Calculated properties

HfZrO₄ (P1̄), Ba replacing Hf (BaHf), alloy with an ordered atomic arrangement by DFT (r2SCAN) (remark: this charge state isn't settled) => nearest-neighbour Ba–O distance, charge state +1 2.35 Å, off-centre displacement of the Ba atom at charge +1 0.61 Å
macedonite (PbTiO₃), Ba replacing Ti (BaTi) by DD-RSH-CAM => nearest-neighbour Ba–O distance, charge state 0 2.47 Å, off-centre displacement of the Ba atom at charge 0 0.72 Å, nearest-neighbour Ba–O distance, charge state -2 2.34 Å, off-centre displacement of the Ba atom at charge -2 0.33 Å